Simulation summary

Compound & System & Functional & Remark & Si 2p3/2 binding energy (referenced to the vacuum level of the adsorbate-free surface, calibrated to one measured line) [eV] & Si 2p3/2 core-level shift with respect to the substrate line [eV] \\
\hline
bare (0001) face of beta-Si3N4 & surface Si atom (bonded to 3 N, and to Cl of the adsorbate; 0.1 Å below the adsorbate-free surface's top heavy atom) beside the adsorbed product of the step SiCl3* → SiCl2* + Cl* (earlier: Si2Cl6 dissociates at its bond to SiCl3; SiCl3 = trichlorosilyl), adsorbed at an areal density of 0.67/nm² & PBEsol ΔSCF on r2SCAN+rVV10 geometries & its lab check passed, but had no case like this; the surface is metastable, as it has a lower form; the product may have lower forms & 106.49 & -0.23 \\